formula; space group; system; theory; remark; result
HfO2; P21212; (0 1 0) slab, 10.3 Å slab; PBEsol; -; ionization potential 4.2 eV
WMo2S6; Cm; -; GFN1-xTB (tight binding); doubtful: it relaxed to a cell whose proportions differ from the given one's by over 8%; energy of mixing from MoS2 and WS2 in the R3m structure -24.24 meV/atom